Computed values

| compound | symmetry | case | theory | remark | result |
|---|---|---|---|---|---|
| bare TiC(100) | - | ordered monolayer of the amine C12H27N (R-NH2 → RNH2*, R = dodecyl), 3.57 molecules per nm², 1 per cell | optB88-vdW on rev-vdW-DF2 geometries | not checked against measurements; noisy by about 0.05 eV | surface work function prior to functionalisation 4.71 eV |
| MgO | Fm-3m | F on O's site next to interstitial H, charge +1, spin 1/2, about C3v symmetry, nucleus: Mg with 1 H at 1.90 Å and 5 O at 1.99 to 2.16 Å, 1.9 Å from the atom with the most spin, mean of 3 alike | DD-PBE0 on HSE06 geometries | this charge is never the stable one | ²⁵Mg NQCC 4.57 MHz; net unpaired spin inside the atomic Voronoi polyhedron 0.004 electrons |
| the aqueous cleavage of the Si-O bond of Si(CF3)(OH)2-OSiH3 (a cluster model of a low-k film or a silane's monolayer) by water | - | 3 further explicit waters, in pure water, associative path | ωB97M-V/C-PCM//B3LYP-D4 | this method missed its lab check | ΔG of the reactant complex vs. separated reactants (25 °C) 5.2 kJ mol⁻¹; ΔG of TS1 for Si-O bond formation at 25 °C with respect to the separate reactants 25.2 kJ mol⁻¹; free energy of intermediate 1 (adduct) at 25 °C with respect to the separated reactants 24.8 kJ mol⁻¹; ΔG(IM2) relative to isolated reactants (adduct, T = 25 °C) 50.7 kJ mol⁻¹; ΔG(separated reactants → adduct IM3) at 25 °C 42.5 kJ mol⁻¹; free energy of the Si–O bond-breaking transition state TS4 relative to the isolated reactants at 25 °C 42.9 kJ mol⁻¹ |
| α-alumina | - | Fe_i defect, neutral charge state, spin moment 2 μ_B, defect density 1×10²⁰ cm⁻³, orientationally averaged | HSE06 (partly with r²SCAN force constants) + T-matrix and Boltzmann transport | the same calculation in r2SCAN missed its lab check; leaves out scattering by the defect's spin or reorientation; may not be converged in the phonon mesh | lattice thermal conductivity κ_L at 300 K for a boundary mean free path of 20 nm 10.2 W/(m K); lattice thermal conductivity κ_L at 300 K for a boundary mean free path of 100 nm 15.1 W/(m K); lattice thermal conductivity κ_L at 300 K for a boundary mean free path of 1000 nm 21.1 W/(m K) |
| amorphous InZnO_x (In/Zn = 1/3) | - | O atom (bonded to 3 In and 1 Zn; 2.92 Å from the defect) at an O vacancy (charge 0; the missing O was bonded to 4 Zn; nearest metals Zn at 1.2 Å, Zn at 1.5 Å, Zn at 2.6 Å, Zn at 3.0 Å and Zn at 3.0 Å) | HSE06 on r²SCAN geometries | such values missed their lab check; a learned potential made the glass; it may ionize in a larger cell; includes a lasting rearrangement of the glass | C_Q(¹⁷O) 3.36 MHz |
| isolated In adatom at the A-type step (square microfacet) of Ni(111) | - | - | transition-state theory on RPBE | the same calculation in r2SCAN+rVV10 missed its lab check on barriers | jump rate per path over the step edge to the lower terrace at 25 °C 2.1e+08 s⁻¹; jump rate per path over the step edge to the lower terrace at 100 °C 1.1e+09 s⁻¹; jump rate per path over the step edge to the lower terrace at 250 °C 6.5e+09 s⁻¹; jump rate per path over the step edge to the lower terrace at 400 °C 1.8e+10 s⁻¹ |
| third transition state in the aqueous cleavage of the Si-O bond of Si(OSiH3)(OH)F-OSiH3 (a cluster model of SiO2) by HF with HCl | - | 3 further explicit waters, etchant at 1 mol/L, its parts already together, associative path; at this point: Si-O breaks | B3LYP-D4/C-PCM | - | internuclear distance of the scissile Si–O bond to the leaving group 2.234 Å; modulus of the imaginary frequency ω_i 135 cm^-1 |
| reaction Ti(N(CH3)2)4* → Ti(N(CH3)2)3* + N(CH3)2* on Si-terminated C54-TiSi2(111) precovered with 7.7 CH3 per nm² | - | simulation cell of 1.82 nm² in the surface plane | optB88-vdW//rev-vdW-DF2 | the same calculation in rev-vdW-DF2 missed its lab check on clean surfaces' barriers; the barrier may be too high, as the path starts above the reactants' lowest state; the surface itself rearranges; the layer rearranges into a higher form than its reference, and a lower one may exist; the clean surface was searched harder than the layer; it binds differently on the clean surface | difference in gas-referenced transition-state energy between the covered and clean surfaces (covered − clean) 3.12 eV |
| amorphous In-Ga-Zn oxide (In:Ga:Zn = 3:2:1) | - | O atom (bonded to 1 Ga and 2 Zn at 1.80 to 1.95 Å), defect-free, quenched sample 8 | HSE06 on r²SCAN geometries | such values missed their lab check; a learned potential made the glass | C_Q(¹⁷O) 3.89 MHz |
| silicon-rich hydrogenated amorphous silicon nitride (SiN:H) with 13% H (modelled as Si52N56H16) | - | one He atom, at one cell's bottleneck, in a ring of 5 Si and 5 N atoms, centred 1.08 Å from the nearest atom of the undisturbed glass, closest contact He to H 1.72 Å | rev-vdW-DF2 on r²SCAN+rVV10 geometries | not checked against measurements; the glass is a bond-switching model | energy barrier for permeation from the gas phase to the highest saddle point on the most favourable path through the glass 1.70 eV; overall diffusion barrier along the optimal minimum-energy path (MEP) through the glass, referenced to the lowest-energy site 1.70 eV |
| alpha-quartz GeO2 | P3121 | Hf on Ge's site next to P on Ge's site, charge +1, C1 symmetry, local vibrational mode: the highest of 9, mainly a stretch of O-P | PBEsol at r²SCAN's lattice | its lab check passed, but had no case like this | harmonic frequency 1097 cm^-1 |
| Si–N bond cleavage by aqueous H2PO4⁻ in the silicon nitride cluster model Si(OH)2F-NHSiH3 | - | plus 3 explicit H2O, etchant conc. 1 M, proceeding associatively | PBE0-D3(BJ)/SMD//B3LYP-D4 | this method missed its lab check | ΔG of the product complex vs. separated reactants (25 °C) -32.3 kJ mol⁻¹ |